Computed values

rutile SnO2 (space group #136), molybdenum-on-tin substitution (Mo_Sn), charge 0, spin 1, about C2h symmetry by PBEsol on HSE06 geometries (remark: not a gapped ground state in this method) -> sum of Mo atomic spin populations 1.29 electrons, sum of O atomic spin populations 0.49 electrons, sum of Sn atomic spin populations 0.21 electrons
tetragonal SrTiO3 (space group #140), molybdenum-on-titanium substitution (Mo_Ti), charge 0, spin 1, about C4h symmetry by r²SCAN on HSE06 geometries (remark: some of the distortion may be the host's own) -> sum of Mo atomic spin populations 1.13 electrons, sum of O atomic spin populations 0.26 electrons, sum of Sr atomic spin populations 0.02 electrons, sum of Ti atomic spin populations 0.59 electrons